Simulation summary

formula & space group & system & method & substitution energy [eV] \\
\hline
triclinic Sr₄Hf₃TiO₁₂ & P1̄, triclinic & fluorine-for-oxygen substitution (F_O) (site 5 of 6), substituted fraction x = 1/24 & SevenNet-l3i5+D3(BJ) (machine-learned potential) & 0.0 \\